[r2SCAN meta-GGA] interstitial H at the coincidence interface of tetragonal MoSi2(110) with N-terminated WC-type TaN(0001), most stable site, one solute atom per 0.71 nm², matched at 4:9 surface cells, rotated by 0.1°, TaN strained by 2.8% and 2.5% (remark: an idealized interface, with no sites tried inside the TaN): shortest H-N distance from the solute = 1.02 Å, Bader charge of the H solute = 0.37 e, Voronoi volume of the H solute = 14.0 Å³